We ran the RPA on two polymorphs (on r2SCAN's orbitals) on AlAsO$_{4}$ (space group I-4) and found that its RPA total-energy difference with respect to the other phase (positive if this one is higher) is 20 meV per atom.